When CeIrGe (#62) is calculated with r2SCAN, the energy of formation is -0.9 eV/atom.

When Sr2Rh2Ga (#15) is calculated with r2SCAN+rVV10, the energy of formation is -0.5 eV/atom.

When Cd2InBi5 (#8) is calculated with r2SCAN+rVV10, the volume is 30 Å³/atom.

We ran r2SCAN+rVV10 on a Li3Ag3Sn(10-17) slab (#160) and found that its surface energy is 0.9 J/m2.

We ran the study of a defect (r2SCAN+rVV10, against HSE06's band edges) on Ga at an interstitial site (Ga_i) in α-As4S4 and found that its defect's formation energy in mid-gap, under the growth that favours it is 2.66 eV and its interstitial's formation energy in mid-gap, from its element is 1.11 eV.

When LuAg2 (#139) is calculated with r2SCAN, the shear modulus is 38 GPa and the Young's modulus is 101 GPa.

When LuMg2Ir (#63) is calculated with r2SCAN, the volume is 21 Å³/atom.

When the (102) surface of AgZn2AlSe4 (I-42m) is calculated with r2SCAN+rVV10, the surface energy is 0.6 J/m2.

When a MgZn7Se8(1 0 0) slab (#216) is calculated with r2SCAN, the surface energy is 0.6 J/m2.

We ran DD-RSH-CAM with spin-orbit coupling on orthoenstatite-type MgGeO3 and found that its computed excess of the least direct gap over the band gap by DD-RSH-CAM is 0.00 eV.

When Pr2Rh3Ge (#166) is calculated with r2SCAN, the energy of formation is -0.8 eV/atom.

When the (11-20) surface of MnCo5Al4 (R-3m) is calculated with r2SCAN, the work function is 4.8 eV.

When Be36Si(CN2)35N2 (I-42m) is calculated with r2SCAN, the computed band gap is 3.0 eV.

We ran r2SCAN+rVV10 on a MgHg2CdS4(0 0 1) slab (#121) and found that its semilocal electron affinity is 4.93 eV and its semilocal ionisation energy is 6.04 eV.

We ran r2SCAN+rVV10 on a Ba2Cu2HfSe5(1 0 -1) slab (#12) and found that its surface energy is 0.4 J/m2.

We ran r2SCAN+rVV10 on InPb2Sb (I-42d) and found that its bulk modulus is 31 GPa.

When the (01-1) surface of La12Ga20O47Te (P1) is calculated with r2SCAN (remark: may be polar), the surface energy is 1.3 J/m2.

When Sr3Mg8V(PO4)8 (P-3) is calculated with PBE0 (remark: the magnetic order is undecided), the largest atomic moment is 2.36 μB and the magnetisation is 0.05 T.

When Cl at an interstitial site (Cl_i) in Y2HfO5 (#63) is calculated with the study of a defect (r2SCAN, against HSE06's band edges), the defect's formation energy in mid-gap, under the growth that favours it is 0.52 eV and the interstitial's formation energy in mid-gap, from its element is -0.68 eV.

When Cu2HfGa (#225) is calculated with r2SCAN, the root-mean-square Fermi velocity is 8.63 10⁵ m/s, the plasma frequency along a is 5.98 eV, the plasma frequency along b is 5.98 eV and the plasma frequency along c is 5.98 eV.

When the (100) surface of GePN3 (P21) is calculated with r2SCAN+rVV10 (remark: about 1.4 eV less on a face of like energy), the semilocal electron affinity is 4.06 eV and the semilocal ionisation energy is 8.52 eV.

We ran r2SCAN on a Sr3Bi5(1 0 1) slab (#43) and found that its surface energy is 0.4 J/m2.

We ran r2SCAN+rVV10 on Sc3CuGe3 (C2/m) and found that its computed band gap is 0.0 eV.

When TiV2O4 (#227) (element: V) is calculated with PBEsol+U+V, the mean U by linear response is 6.42 eV, the mean V to the ligands by linear response is 0.97 eV and the d share of the valence-band top by PBEsol+U+V is 79 %.

When CaB2O4 (#14) is calculated with r2SCAN, the density is 3.33 g/cm³, the energy above competing phases is 28 meV/atom and the cohesive energy is 6.60 eV/atom. When CaB2O4 (calciborite, Pccn) is measured, the density is 2.89 g/cm³ (calculated from X-ray cell).

When the (011) surface of Cu23Ag17 (P1) is calculated with RPBE, the surface energy is 0.8 J/m2.

We ran HSEsol on Ag16CdIn14TeSe16S16 (#5) (ISPIN = 1) and found that its energy of formation is -0.5 eV/atom.

We ran r2SCAN on Sc3MoN4 (P2/c) and found that its density is 5.46 g/cm³, its energy above competing phases is -7 meV/atom and its cohesive energy is 6.39 eV/atom.

When Fe6CoGe (#123) is calculated with r2SCAN, the density is 8.16 g/cm³, the energy above competing phases is 31 meV/atom, the cohesive energy is 4.65 eV/atom and the states at Fermi level is 0.56 per eV per atom.

We ran r2SCAN on KU3O9 (#191) and found that its swelling on filling with Li is 4.1 %, its mean voltage on filling with Li is 2.57 V, its mean binding energy of Li in the voids is 2.57 eV, its Li atoms taken up per formula unit is 1 and its energy above rivals once filled with Li is 65 meV per atom.

When K4Hf5O12 (#164) is calculated with HSE06, the computed least direct gap is 4.79 eV, the computed band gap with spin-orbit coupling is 4.79 eV, the density is 6.82 g/cm³ and the energy above competing phases is -15 meV/atom.

When a Pd4B(1 1 -1) slab (#15) is calculated with RPBE, the work function is 4.3 eV.